formula	case	method	remark	core-level F 1s binding-energy shift (relative to F bonded to C in gaseous C4F6, a weighted mean over 6 such atoms) [eV]
amorphous Si3N4 with 4.3 NH2 and 4.3 NH per nm²	F atom (in C4F5; bonded to C; F-C 1.37 Å; one of 3 alike) of reacted hexafluorobutadiene (split into C4F5 (on N) and F (on Si)), coverage 0.86 per nm²	HSE06 ΔSCF on r2SCAN+rVV10 geometries	not checked against measurements; one small patch, and a learned potential made the glass; the surface is metastable, as it has a lower form; other products may be lower; less sure, as electrons probably drifted into a level that the hole pulls down	-3.10